crystal; symmetry; system; theory; result; measured
Li3Ge; Fm-3m; -; r2SCAN meta-GGA; "density 2.60 g/cm³; energy above competing phases 31 meV/atom; cohesive energy 2.50 eV/atom; states at Fermi level 0.32 per eV per atom"; -
NiCl3; Fdd2; -; DFT (PBE); "density 3.01 g/cm³; energy above competing phases 7 meV/atom; cohesive energy 2.78 eV/atom"; -
V2CrB2P2; P63/mmc; -; r2SCAN meta-GGA; "density 5.39 g/cm³; energy above competing phases 53 meV/atom; cohesive energy 5.28 eV/atom; states at Fermi level 0.53 per eV per atom"; -
ordered Hf0.5Ti0.5Mn2Rh3; C2/m; -; DFT (PBE); "density 9.94 g/cm³; energy above competing phases 18 meV/atom; cohesive energy 5.60 eV/atom; states at Fermi level 0.28 per eV per atom"; -
Cs4Te; Pm-3m; -; DFT (PBE); "density 2.48 g/cm³; energy above competing phases 89 meV/atom; cohesive energy 1.59 eV/atom; states at Fermi level 0.38 per eV per atom"; -
Li2CaAu4; I4/mmm; -; r2SCAN meta-GGA; "density 10.77 g/cm³; energy above competing phases 4 meV/atom; cohesive energy 3.33 eV/atom; states at Fermi level 0.26 per eV per atom"; -
Eu2Ge2O7; C2/m; -; r2SCAN meta-GGA; "density 5.75 g/cm³; energy above competing phases 38 meV/atom; cohesive energy 5.39 eV/atom"; -
Ra2PbCoO6; I4/mmm; -; r2SCAN+U; "density 9.16 g/cm³; energy above competing phases 113 meV/atom; states at Fermi level 0.06 per eV per atom"; -
SrCdHf2O6; Pmn21; -; r2SCAN meta-GGA; "density 8.30 g/cm³; energy above competing phases 29 meV/atom; cohesive energy 6.45 eV/atom"; -
CoPt3; Pm-3m; -; r2SCAN meta-GGA; "density 18.44 g/cm³; energy above competing phases -4 meV/atom; cohesive energy 5.58 eV/atom; states at Fermi level 0.79 per eV per atom"; -
YSc5Al2; Amm2; -; DFT (PBE); "density 3.36 g/cm³; energy above competing phases 26 meV/atom; cohesive energy 4.20 eV/atom; states at Fermi level 1.49 per eV per atom"; -
V2H2O; P-3m1; non-spin-polarized; r2SCAN meta-GGA; "density 5.53 g/cm³; cohesive energy 4.19 eV/atom; states at Fermi level 0.789 per eV per atom"; -
ReF4; P2/c; -; r2SCAN meta-GGA; "density 5.91 g/cm³; cohesive energy 4.34 eV/atom"; ReF4 (tetragonal): density = 7.49 g/cm³ (298 K)
TiReB; Cmcm; -; DFT (PBE); "density 11.46 g/cm³; cohesive energy 7.16 eV/atom; states at Fermi level 0.32 per eV per atom"; -
YRhTl5; P4/mmm; -; r2SCAN meta-GGA; "density 11.63 g/cm³; energy above competing phases 72 meV/atom; cohesive energy 3.05 eV/atom; states at Fermi level 0.36 per eV per atom"; -
WReB2; I41md; -; r2SCAN meta-GGA; "density 15.99 g/cm³; energy above competing phases 167 meV/atom; cohesive energy 7.18 eV/atom; states at Fermi level 0.47 per eV per atom"; -
BaRh2B2C; I4/mmm; -; DFT (PBE); "density 7.52 g/cm³; energy above competing phases 212 meV/atom; cohesive energy 5.82 eV/atom; states at Fermi level 0.73 per eV per atom"; -
Li4Mn2N2S; I4/mmm; -; r2SCAN+rVV10; "density 3.18 g/cm³; energy above competing phases 86 meV/atom; cohesive energy 3.73 eV/atom"; -
FeZrI4Br2; C2/m; -; r2SCAN+U; "density 3.83 g/cm³; energy above competing phases 55 meV/atom"; -
Cu2GeSe3; P3; -; DFT (PBE); "density 5.32 g/cm³; energy above competing phases 74 meV/atom; cohesive energy 3.29 eV/atom; states at Fermi level 0.55 per eV per atom"; Cu2GeSe3 (tetragonal): density = 5.57 g/cm³ (300 K)
CoTeO3; R-3; -; r2SCAN+U; density 5.02 g/cm³; -
SiCl3; C2/m; -; r2SCAN+D4; "density 1.92 g/cm³; energy above competing phases 26 meV/atom"; -
CsMnO2; I-42d; -; r2SCAN meta-GGA; "density 4.87 g/cm³; cohesive energy 4.25 eV/atom; states at Fermi level 0.329 per eV per atom"; -
Zr3Pd3Bi4; I-43d; -; DFT (PBE); "density 10.49 g/cm³; energy above competing phases 71 meV/atom; cohesive energy 4.42 eV/atom"; -
CsCoCl3; P63/mmc; -; DFT (PBE); "density 3.51 g/cm³; cohesive energy 3.23 eV/atom"; -
Lu2RuZn; Fm-3m; -; DFT (PBE); "density 10.88 g/cm³; energy above competing phases -11 meV/atom; cohesive energy 4.44 eV/atom; states at Fermi level 0.64 per eV per atom"; -
EuTa4C4N; R3m; -; r2SCAN meta-GGA; "density 13.07 g/cm³; energy above competing phases 50 meV/atom; cohesive energy 7.68 eV/atom; states at Fermi level 0.34 per eV per atom"; -
BaAl2; Imma; -; DFT (PBE); "density 3.89 g/cm³; energy above competing phases 4 meV/atom; cohesive energy 3.17 eV/atom; states at Fermi level 0.14 per eV per atom"; -
Sr2ScPaO6; P21/c; -; r2SCAN meta-GGA; "density 6.24 g/cm³; energy above competing phases -26 meV/atom; cohesive energy 6.75 eV/atom"; -
scheelite-type KIO4; -; -; r2SCAN+rVV10; "density 3.84 g/cm³; cohesive energy 3.10 eV/atom"; density = 3.62 g/cm³ (tetragonal, 298 K)
Mg2VO3; C2/m; -; r2SCAN+U; "density 4.28 g/cm³; energy above competing phases 0 meV/atom"; -
AgUF6; P42/m; -; r2SCAN meta-GGA; "density 6.56 g/cm³; energy above competing phases -53 meV/atom; cohesive energy 4.88 eV/atom"; -